Calculations on CrN₆H₁₈I₇ [C2/m] with r2SCAN+U+rVV10 shifted to the HSE06 gap yield a n_b(589 nm) of 1.86, a principal index of refraction at λ = 589 nm with vibration direction 5° from c of 2.25 and a refractive index at 589 nm nearly parallel to a* of 3.44.
With r2SCAN+rVV10 shifted to the HSE06 gap, we obtain for C₁₇H₁₄O₆S [P1̄] an index of refraction at 44° to the a-axis for a wavelength of 589 nm of 1.60, a principal index of refraction at λ = 589 nm with vibration direction 43° from c of 1.90 and a RI at 589 nm (vibration direction 6° from b) of 2.04.
Calculations on TaCu3Po2Se2 [Cmm2] with r2SCAN+rVV10 shifted to the HSE06 gap yield a refractive index for 589 nm light polarised parallel to the a-axis of 3.83, a n_b(589 nm) of 3.55 and a real part of the refractive index for E ∥ c at 589 nm of 3.50.
Calculations on K₂Na₂Gd₄Nb₂O₁₃ [C2/c] with r2SCAN shifted to the HSE06 gap yield a principal index of refraction at λ = 589 nm with vibration direction 57° from c of 1.92, an index of refraction at 30° to the a-axis for a wavelength of 589 nm of 1.93 and a n_b(589 nm) of 1.94.
Calculations on Ba4BiAsO [I4mm] with r2SCAN shifted to the HSE06 gap + SOC yield a n(E ⊥ c) at 589 nm of 3.36 and a real part of the refractive index for E ∥ c at 589 nm of 3.59.
With r2SCAN shifted to the HSE06 gap, we obtain for La₂AlCrS₆ [P2₁/c] a refractive index at 589 nm nearly parallel to a* of 3.13, a principal index of refraction at λ = 589 nm with vibration direction 5° from c of 3.20 and a n_b(589 nm) of 3.27.
Calculations on RbPuNbO₆ [C2] with r2SCAN shifted to the HSE06 gap yield a principal index of refraction at λ = 589 nm with vibration direction 17° from c of 1.75, a n_b(589 nm) of 1.91 and an index of refraction at 21° to the a-axis for a wavelength of 589 nm of 1.98.
Calculations on Cu₂CdGeTe₃Se [Cm] with r2SCAN+rVV10 shifted to the HSE06 gap yield a principal index of refraction at λ = 589 nm with vibration direction 21° from c of 3.08, an index of refraction at 15° to the a-axis for a wavelength of 589 nm of 3.06 and a n_b(589 nm) of 3.12.
With r2SCAN+U+rVV10 shifted to the HSE06 gap, we obtain for K2TlCrBr6 [P21/c] an index of refraction at 7° to the a-axis for a wavelength of 589 nm of 2.12, a refractive index at 589 nm for light polarized nearly perpendicular to the ab plane of 2.15 and a n_b(589 nm) of 2.17.
Calculations on KLiPa₂S₆ [R3] with r2SCAN+rVV10 shifted to the HSE06 gap yield a n(E ⊥ c) at 589 nm of 3.05 and a real part of the refractive index for E ∥ c at 589 nm of 3.09.
Calculations on PuH₂Cl₆ [C2/c] with r2SCAN+rVV10 shifted to the HSE06 gap yield an index of refraction at 28° to the a-axis for a wavelength of 589 nm of 1.77, a principal index of refraction at λ = 589 nm with vibration direction 19° from c of 1.91 and a n_b(589 nm) of 1.92.
With r2SCAN shifted to the HSE06 gap + SOC, we obtain for Cs3Y2BiSe6 [C2/m] a RI (λ = 589 nm, ⊥ ab plane) of 2.61, a n_b(589 nm) of 2.84 and a refractive index for 589 nm light polarised parallel to the a-axis of 2.84.